Simulation summary

CeIr3B (Pm-3m) (-1.6% biaxial strain in the (001) plane) was studied in PBEsol, where its volume equals 15 Å³ per atom. Within PBEsol, monoclinic CoNi₄Si₁₀ (C2/m) (-1% uniaxial deformation along [001]) is found to have a volume of 13 Å³ per atom.